DFT results

Mn3GeSn2 (P6/mmm), spins alternating (0001) planes / TPSS / magnetic moment: 0.00 Bohr magnetons per atom